First-principles data

Task: estimate the r²SCAN result for the (100) surface of Y-Fe-Al compound YFe4Al8 (space group #139).
Answer: r2SCAN E_ads(H2O, molecular) -0.76 eV

Task: estimate the derived from HSE06, and from the study of doping limits (r2SCAN+rVV10, against HSE06's band edges) result for the potassium copper tantalum selenide KCu2TaSe4 (space group #40).
Answer: energy difference between the n-type and p-type doping limits 1.96 eV

Q: What does HSE06 give for the calcium niobium oxide CaNbO4 (space group #14)?
A: The average volume per atom is 12.6 Å³ per atom.

Task: estimate the the study of a magnetic slab (r2SCAN) result for the Mn-Fe-Ir compound Mn2FeIr (space group #216).
Answer: calculated band gap of the semiconducting spin channel at the surface 0.00 eV

Task: estimate the the study of a defect (r2SCAN+rVV10, against HSE06's band edges) result for Cl at an interstitial site in Ga4SbAs3 (space group #215).
Answer: formation energy of the defect with the Fermi level at mid-gap, under growth conditions that favour it 2.85 eV and interstitial formation energy at mid-gap (elemental reference) 1.16 eV

Q: What does r2SCAN+rVV10 give for Ni8Zn (space group Immm)?
A: The average volume per atom is 10.6 Å³ per atom.

Q: What does r²SCAN give for the (10-1) surface of Mg4Ga8Sn4AsN15 (space group Cm) (remark: may be polar)?
A: The surface formation energy is 1.52 J/m^2.

Q: What does HSE06 with spin-orbit coupling give for α-LiAlO2 (space group R-3m)?
A: The E_g,dir − E_g (HSE06+SOC) is 0.10 eV and the HSE06 band gap reduction due to spin-orbit coupling is 0.00 eV.

Q: What does r2SCAN+rVV10 give for Sc2(SeO3)3 (space group #176)?
A: The magnetic moment per atom is 0.00 μB/atom.

Task: estimate the r²SCAN result for the zirconium titanium carbide Zr3TiC2 (space group #160).
Answer: bulk elastic modulus 125 GPa

Task: estimate the DD-r2SCANH with spin-orbit coupling result for SrTiSi2O7 (space group #63).
Answer: energy by which the lowest direct gap exceeds the band gap with the DD-r2SCANH functional 0.08 eV

Task: estimate the DD-r2SCANH with spin-orbit coupling result for the yttrium aluminum nitride YAlN2 (space group #33).
Answer: calculated E_gap 4.05 eV

Q: What does PBEsol give for the (20-1) surface of neodymium cobalt germanide Nd2CoGe2 (space group #12) (spin-unpolarized)?
A: The work function is 2.58 eV.

Q: What does r2SCAN+rVV10 give for Au2GeTe2Se (space group Cmc21)?
A: The magnetic moment per atom is 0.00 μB/atom.

Task: estimate the HSE06+D3 result for KGe2N3 (space group #36).
Answer: calculated E_gap 3.59 eV

Task: estimate the HSE06 result for AlPO4 (space group #4).
Answer: calculated E_gap 7.44 eV
As measured, AlPO4 (phase not stated) has an optical gap of 8.1 eV.

Task: estimate the r²SCAN result for tetragonal spinel MgMn2O4.
Answer: shear modulus G 59 GPa and Young modulus 156 GPa

Q: What does r²SCAN give for a dilute Yb dopant in hafnium zirconium nitride Hf3Zr2N4 (space group #12)?
A: The dilute heat of solution of Yb is -0.22 eV, the enthalpy of solution of Yb at saturation is -0.04 eV and the ΔV per Yb atom is 3.4 Å³.

Q: What does r²SCAN give for the (01-15) surface of La-Gd-Ni compound LaGd2Ni9 (space group #166)?
A: The surface formation energy is 1.66 J/m^2.

Q: What does HSE06 give for In3VO6 (space group Ia-3)?
A: The average volume per atom is 12.3 Å³ per atom.

Q: What does r2SCAN+rVV10 give for Bi2AsTe (space group #166)?
A: The shear modulus G is 14 GPa and the Young modulus is 40 GPa.

Task: estimate the r²SCAN result for the lithium niobium sulfide Li3NbS4 (space group #215).
Answer: magnetic moment per atom 0.00 μB/atom

Q: What does PBEsol give for the Sr-Pd-Sn compound SrPd5Sn3 (space group #62)?
A: The crystallographic density D_x is 9.27 g/cm3, the E_hull (compound itself excluded from the hull) is -1 meV/atom and the total DOS at the Fermi energy is 0.45 per eV per atom.

Q: What does r²SCAN give for AgCuHgGeS4 (space group I-4)?
A: The formation energy is -0.33 eV atom⁻¹.

Q: What does r2SCAN+rVV10 give for the sodium indium aluminum sulfide Na2InAlS4 (space group #82)?
A: The average volume per atom is 23.9 Å³ per atom.

Task: estimate the RPBE result for the (20-1) surface of ZnNi2O3(O2) (space group #12) (remark: relaxed again to a volume 8% larger than its try's).
Answer: hydrogen adsorption energy calculated with the RPBE functional -0.771 eV, CO adsorption energy (RPBE) -0.24 eV and energy of adsorption of H minus that of CO using the Hammer–Hansen–Nørskov revised PBE (RPBE) functional -0.53 eV

Task: estimate the r²SCAN result for NaScP2S6 (space group #43).
Answer: formation energy -1.02 eV atom⁻¹

Task: estimate the HSE06 result for Cd2Zn2TeSe3 (space group #5).
Answer: calculated minimum direct energy gap 1.78 eV

Q: What does PBEsol give for the (130) surface of Ti2N (space group Cmcm)?
A: The surface formation energy is 1.96 J/m^2.

Q: What does r²SCAN give for the (10-14) surface of Ta2V3Os (space group R-3m)?
A: The surface formation energy is 3.38 J/m^2.

Task: estimate the HSE06 result for the scandium zirconium oxide Sc2Zr5O13 (space group #146).
Answer: calculated minimum direct energy gap 5.56 eV and calculated band gap with SOC 5.45 eV

Task: estimate the r²SCAN result for YAl7N8 (space group Cm).
Answer: shallow-donor binding energy in the hydrogenic effective-mass approximation 52.8 meV, donor Bohr radius 14.6 Å and total (electronic + ionic) dielectric constant ε_0 for screening of a point charge 9.3